Compound  Symmetry  System  Functional  Remark  Highest Γ-point phonon frequency [cm-1]
NiAs-type MnSe  P63/mmc  +1% uniaxial strain along [1-100]  PET-OMat-S (machine-learned potential)  without LO-TO splitting  187